Simulation summary

According to LAK on r²SCAN geometries, an O atom (bonded to 2 Ga and 1 Zn at 1.81 to 1.93 Å) in amorphous gallium-zinc oxide (1:1 Ga:Zn) (quenched structure 5, no defects) (remark: such values missed their lab check; a learned potential made the glass) has an oxygen-17 quadrupolar coupling C_Q of 5.20 MHz.
According to HSE06 on r²SCAN geometries, an O atom (bonded to 3 In and 1 Ga; 2.38 Å from the defect) at interstitial H (charge -1; as a hydroxyl; nearest metals In at 2.5 Å, In at 2.6 Å, In at 2.7 Å, In at 2.7 Å and In at 3.0 Å) in amorphous In-Ga-Zn oxide (In:Ga:Zn = 10:1:1) (remark: such values missed their lab check; a learned potential made the glass; it may ionize in a larger cell; metals trap two of the electrons, and in HSE06 such forms are almost never as stable as charge +1; includes a lasting rearrangement of the glass) has an oxygen-17 quadrupolar coupling C_Q of -2.66 MHz.
According to LAK on r²SCAN geometries, an O atom (bonded to 3 Ga; 2.86 Å from the defect) at an O vacancy with one H 2.2 Å away (charge -1; as H on metal; the missing O was bonded to 2 Ga and 1 Zn; the metals nearest to the vacant site are Ga at 1.6 Å, Ga at 1.7 Å, Zn at 2.4 Å, Ga at 3.0 Å and Ga at 3.1 Å) in amorphous gallium-zinc oxide (5:1 Ga:Zn) (remark: such values missed their lab check; a learned potential made the glass; metals trap two of the electrons) has an oxygen-17 quadrupolar coupling C_Q of 5.29 MHz.
According to r²SCAN with semicore states, an O atom (bonded to 3 Zn at 1.87 to 1.91 Å) in amorphous In-Zn oxide (In:Zn = 1:2) (defect-free, quenched sample 6) (remark: such values missed their lab check; a learned potential made the glass) has an oxygen-17 quadrupolar coupling C_Q of 4.94 MHz.
According to LAK on r²SCAN geometries, an O atom (bonded to 3 Ga; 3.78 Å from the defect) at interstitial H (charge +1; as a hydroxyl; nearest metals Ga at 2.5 Å, Ga at 2.5 Å, Ga at 2.8 Å, Ga at 2.9 Å and Ga at 3.2 Å) in Ga2O3 (amorphous) (remark: such values missed their lab check; a learned potential made the glass; includes a lasting rearrangement of the glass) has an oxygen-17 quadrupolar coupling C_Q of 5.71 MHz.
According to r²SCAN with semicore states, an O atom (bonded to 3 Ga at 1.80 to 1.89 Å) in amorphous indium-gallium oxide (1:5 In:Ga) (quenched structure 8, no defects) (remark: such values missed their lab check; a learned potential made the glass) has an oxygen-17 quadrupolar coupling C_Q of 4.66 MHz.
At the r²SCAN level, an O atom (bonded to 1 Ga and 2 Zn; 3.36 Å from the defect) at interstitial H (charge -1; as a hydroxyl; nearest metals Zn at 2.4 Å, Zn at 2.4 Å, Zn at 2.4 Å, Zn at 2.7 Å and Ga at 2.9 Å) in amorphous gallium-zinc oxide (1:2 Ga:Zn) (remark: such values missed their lab check; a learned potential made the glass; it may ionize in a larger cell; metals trap two of the electrons, and in HSE06 such forms are almost never as stable as charge +1; includes a lasting rearrangement of the glass) shows an oxygen-17 quadrupolar coupling C_Q of 5.07 MHz and an EFG tensor asymmetry of 0.64.
According to LAK on r²SCAN geometries, an O atom (bonded to 2 In and 2 Ga; 3.90 Å from the defect) at interstitial H (charge +1; as a hydroxyl; nearest metals Zn at 2.3 Å, Ga at 2.4 Å, In at 2.6 Å, Ga at 3.0 Å and In at 3.0 Å) in amorphous 3:2:1 indium-gallium-zinc oxide (remark: such values missed their lab check; a learned potential made the glass) has an oxygen-17 quadrupolar coupling C_Q of -1.90 MHz.
According to r²SCAN with semicore states, an O atom (bonded to 4 In at 2.07 to 2.25 Å) in amorphous indium-zinc oxide (2:1 In:Zn) (quenched structure 4, no defects) (remark: such values missed their lab check; a learned potential made the glass) has an oxygen-17 quadrupolar coupling C_Q of 0.50 MHz.
At the LAK on r²SCAN geometries level, an O atom (bonded to 3 Ga; 2.67 Å from the defect) at an O vacancy holding one H (charge +1; as H on metal; the missing O was bonded to 1 In and 2 Ga; nearest metals Ga at 1.8 Å, In at 1.9 Å, Ga at 2.8 Å, Ga at 3.3 Å and Ga at 3.4 Å) in amorphous In-Ga-Zn oxide (In:Ga:Zn = 2:3:1) (remark: such values missed their lab check; a learned potential made the glass; the sign means little, as η is near 1) shows an oxygen-17 quadrupolar coupling C_Q of -2.75 MHz.
At the r²SCAN level, an O atom (bonded to 1 In and 2 Ga; to 2 In and 1 Ga without the defect; 2.36 Å from the defect) at an O vacancy (charge +2; the missing O was bonded to 2 In and 1 Ga; nearest metals In at 2.3 Å, Ga at 2.3 Å, In at 2.4 Å, Ga at 3.2 Å and In at 3.4 Å) in amorphous indium-gallium oxide (3:1 In:Ga) (remark: such values missed their lab check; a learned potential made the glass; includes a lasting rearrangement of the glass) shows an oxygen-17 quadrupolar coupling C_Q of 5.64 MHz and an EFG tensor asymmetry of 0.56.
According to HSE06 on r²SCAN geometries, an O atom (bonded to 3 In and 1 Zn; 3.77 Å from the defect) at an O vacancy holding one H (charge -1; as H on metal; the missing O was bonded to 2 In and 2 Zn; nearest metals Zn at 1.8 Å, Zn at 1.9 Å, In at 2.4 Å, In at 3.1 Å and Zn at 3.5 Å) in amorphous 2:1:3 indium-gallium-zinc oxide (remark: such values missed their lab check; a learned potential made the glass; the structure isn't a minimum in HSE06; it may ionize in a larger cell; metals trap two of the electrons, and in HSE06 such forms are almost never as stable as charge +1) has an oxygen-17 quadrupolar coupling C_Q of 2.77 MHz.
According to LAK on r²SCAN geometries, an O atom (bonded to 3 Ga at 1.87 to 2.04 Å) in amorphous indium-gallium oxide (1:2 In:Ga) (quenched structure 4, no defects) (remark: such values missed their lab check; a learned potential made the glass) has an oxygen-17 quadrupolar coupling C_Q of 5.77 MHz.
According to LAK on r²SCAN geometries, an O atom (bonded to 1 In and 2 Zn; 1.91 Å from the defect) at interstitial H (charge -1; as a hydroxyl; nearest metals Zn at 2.5 Å, Zn at 2.5 Å, In at 2.6 Å, In at 2.9 Å and In at 3.1 Å) in amorphous In-Zn oxide (In:Zn = 1:1) (remark: such values missed their lab check; a learned potential made the glass; it may ionize in a larger cell; metals trap two of the electrons, and in HSE06 such forms are almost never as stable as charge +1; includes a lasting rearrangement of the glass) has an oxygen-17 quadrupolar coupling C_Q of 3.15 MHz.
At the HSE06 on r²SCAN geometries level, an O atom (bonded to 2 In and 1 Ga; to 2 In, 1 Ga and 1 Zn without the defect; 1.91 Å from the defect) at an O vacancy (charge +2; the missing O was bonded to 2 In and 2 Ga; nearest metals In at 2.2 Å, Ga at 2.3 Å, Ga at 2.4 Å, In at 2.7 Å and Ga at 3.3 Å) in amorphous InGaZnO4 (remark: such values missed their lab check; a learned potential made the glass) shows an oxygen-17 quadrupolar coupling C_Q of 4.14 MHz.
According to r²SCAN with semicore states, an O atom (bonded to 2 In and 2 Ga at 1.84 to 2.64 Å) in amorphous In-Ga-Zn oxide (In:Ga:Zn = 3:1:1) (defect-free, quenched sample 8) (remark: such values missed their lab check; a learned potential made the glass) has an oxygen-17 quadrupolar coupling C_Q of 4.72 MHz.
According to LAK on r²SCAN geometries, an O atom (bonded to 2 Ga and 1 Zn; 3.38 Å from the defect) at interstitial H (charge -1; as H on metal; nearest metals Zn at 1.7 Å, Ga at 1.7 Å, Zn at 2.6 Å, Ga at 3.2 Å and In at 3.3 Å) in amorphous In-Ga-Zn oxide (In:Ga:Zn = 1:1:2) (remark: such values missed their lab check; a learned potential made the glass; usually not the lowest form at this charge; includes a lasting rearrangement of the glass) has an oxygen-17 quadrupolar coupling C_Q of 3.62 MHz.
At the r²SCAN with semicore states level, an O atom (bonded to 3 Ga at 1.88 to 1.95 Å) in amorphous 1:2:1 indium-gallium-zinc oxide (quenched structure 7, no defects) (remark: such values missed their lab check; a learned potential made the glass) shows an oxygen-17 quadrupolar coupling C_Q of 6.40 MHz.
According to HSE06 on r²SCAN geometries, an O atom (bonded to 1 In and 3 Zn; 3.14 Å from the defect) at an O vacancy (charge 0; the missing O was bonded to 1 In and 3 Zn; nearest metals In at 1.8 Å, Zn at 1.9 Å, Zn at 2.1 Å, Zn at 2.7 Å and Zn at 3.7 Å) in amorphous 5:1:6 indium-gallium-zinc oxide (remark: such values missed their lab check; a learned potential made the glass) has an oxygen-17 quadrupolar coupling C_Q of 1.90 MHz.
According to LAK on r²SCAN geometries, an O atom (bonded to 4 Zn at 1.95 to 2.11 Å) in amorphous 1:3:6 indium-gallium-zinc oxide (quenched structure 6, no defects) (remark: such values missed their lab check; a learned potential made the glass) has an oxygen-17 quadrupolar coupling C_Q of 3.33 MHz.
At the LAK on r²SCAN geometries level, an O atom (bonded to 2 Ga and 2 Zn; 3.64 Å from the defect) at an O vacancy (charge 0; the missing O was bonded to 2 Ga and 1 Zn; nearest metals Zn at 1.6 Å, Ga at 1.7 Å, Ga at 2.4 Å, Ga at 3.1 Å and Ga at 3.2 Å) in amorphous gallium-zinc oxide (2:1 Ga:Zn) (remark: such values missed their lab check; a learned potential made the glass) shows an oxygen-17 quadrupolar coupling C_Q of 1.62 MHz.
According to LAK on r²SCAN geometries, an O atom (bonded to 3 Ga and 1 Zn; 2.67 Å from the defect) at an O vacancy with one H 3.9 Å away (charge -1; as H on metal; the missing O was bonded to 1 Ga and 3 Zn; the metals nearest to the vacant site are Ga at 1.6 Å, Zn at 1.6 Å, Ga at 2.0 Å, Ga at 3.2 Å and Ga at 3.3 Å) in amorphous 1:3:2 indium-gallium-zinc oxide (remark: such values missed their lab check; a learned potential made the glass; it may ionize in a larger cell; metals trap two of the electrons, and in HSE06 such forms are almost never as stable as charge +1) has an oxygen-17 quadrupolar coupling C_Q of -2.18 MHz.
At the LAK on r²SCAN geometries level, an O atom (bonded to 4 Zn; 3.68 Å from the defect) at an O vacancy holding two H (charge +2; as one H on metal and a hydroxyl; the missing O was bonded to 3 In and 1 Zn; nearest metals Zn at 1.9 Å, In at 2.1 Å, In at 2.2 Å, Ga at 3.7 Å and In at 3.8 Å) in amorphous In-Ga-Zn oxide (In:Ga:Zn = 2:1:2) (remark: such values missed their lab check; a learned potential made the glass) shows an oxygen-17 quadrupolar coupling C_Q of -1.58 MHz.
According to LAK on r²SCAN geometries, an O atom (bonded to 2 In and 2 Ga at 1.95 to 2.37 Å) in amorphous In-Ga oxide (In:Ga = 2:1) (defect-free, quenched sample 4) (remark: such values missed their lab check; a learned potential made the glass) has an oxygen-17 quadrupolar coupling C_Q of -2.13 MHz.
According to r²SCAN, an O atom (neighbours Zn at 1.92 Å (which has 4 O), Zn at 1.94 Å (4 O), Zn at 1.98 Å (4 O); 2.41 Å from the defect) at interstitial H (charge -1; as H on metal; nearest metals Zn at 1.7 Å, Zn at 1.7 Å, Zn at 2.2 Å, Zn at 2.8 Å and Zn at 3.4 Å) in amorphous gallium-zinc oxide (1:5 Ga:Zn) (remark: such values missed their lab check; a learned potential made the glass; usually not the lowest form at this charge) has an oxygen-17 quadrupolar coupling C_Q of -3.03 MHz and an EFG tensor asymmetry of 0.34.
According to r²SCAN, an O atom (bonded to 3 In; to 4 In without the defect; 2.00 Å from the defect) at an O vacancy (charge 0; the missing O was bonded to 3 In; nearest metals In at 2.3 Å, In at 2.3 Å, In at 2.4 Å, In at 2.8 Å and In at 3.2 Å) in amorphous indium-zinc oxide (5:1 In:Zn) (remark: such values missed their lab check; a learned potential made the glass) has an oxygen-17 quadrupolar coupling C_Q of 4.56 MHz and an EFG tensor asymmetry of 0.74.